According to HSE06 hybrid DFT, a (11-20) slab of LaAgPb (P63mc, no. 186) (4.9 Å film) has an ionization energy of 3.98 eV. According to HSE06 hybrid DFT, the (001) surface of LiCaSb (Pnma) (12.3 Å film) has an ionization energy of 2.97 eV. According to r2SCAN meta-GGA, a (001) slab of marrite (AgPbAsS3) (7.3 Å film) has an ionization energy of 5.30 eV. At the HSE06 hybrid DFT level, a (100) slab of Cd3Hg2S4Te (Imm2, no. 44) (8.5 Å film) shows an ionization energy of 5.81 eV.